Calculated properties

crystal, case, functional, remark, result
formation of HCl* and Zn* from ZnCl* and H* on W(110), -, harmonic transition-state theory on optB88-vdW//rev-vdW-DF2, the same calculation in rev-vdW-DF2 missed its lab check on barriers; no saddle was found on the path, "common logarithm of the rate constant of the forward reaction in s⁻¹ per site, at 200 °C and unit coverages -7.8; common logarithm of the rate constant of the forward reaction in s⁻¹ per site, at 300 °C and unit coverages -3.6; common logarithm of the rate constant of the forward reaction in s⁻¹ per site, at 400 °C and unit coverages -0.6; log10(k_rev/s⁻¹) at 300 °C, per site at unit coverages 11.6"
surface reaction chain-C6(ads) → CCCCC(ads) + C(ads) on Ru(10-15), chain-C6: a chain of bare carbon atoms, harmonic transition-state theory on rev-vdW-DF2, this method missed its lab check on barriers, "log10 of the forward rate coefficient in s⁻¹ at 200 °C 1.4; log10 of the forward rate coefficient in s⁻¹ at 300 °C 3.4; log10 of the forward rate coefficient in s⁻¹ at 400 °C 4.9; log10(k_rev/s⁻¹) at 300 °C, per site at unit coverages 2.4"